Within DFT-HSE06, an interstitial Fe atom (Feᵢ) in MgZnSe₂ (magnesium zinc selenide) [No. 115] (alloy with ordered site occupancies) (remark: a lower state may be missing; a further charge may be stable; this method missed its lab check) is found to have a highest stable charge of 2 e and a lowest stable charge of 0.00 e.
the reaction CH2CCHCCH2* → CH2CCHCCH* + H* on Ni/Si-terminated NiSi(010) (axes b < a < c) was studied in harmonic transition-state theory on RPBE//rev-vdW-DF2 (remark: the barrier may be too low, as DFT didn't follow the whole path), where its log10 of the forward rate constant in s⁻¹ (200 °C) equals 0.6, its log10 of the forward rate constant in s⁻¹ (300 °C) equals 2.8, its log10 of the forward rate constant in s⁻¹ (400 °C) equals 4.4 and its log10 of the backward rate constant in s⁻¹ (300 °C, per site at unit coverages) equals 3.7.